PbSb$_2$S$_4$ (space group R-3m, no. 166) by r2SCAN → formation energy from the elements -0.34 eV atom⁻¹
CaHgSn (space group P6$_3$mc, no. 186) by r2SCAN+rVV10 → formation energy from the elements -0.63 eV atom⁻¹
Se$_6$Br$_2$ (space group C2, no. 5) by r2SCAN+rVV10 → formation energy from the elements -0.01 eV atom⁻¹
K2NaScF6 (space group I4/m) by r2SCAN → formation energy from the elements -3.58 eV atom⁻¹
Si(CN2)2 (space group P-4n2) by r2SCAN+rVV10 → formation energy from the elements -0.22 eV atom⁻¹
LuGe$_3$ (space group Cmcm, no. 63) by LDA → formation energy from the elements -0.49 eV atom⁻¹
CaCd4Ge3 (space group P4/mmm), no spin by r2SCAN → formation energy from the elements -0.13 eV atom⁻¹
PdAsP (space group P213) by r2SCAN → formation energy from the elements -0.37 eV atom⁻¹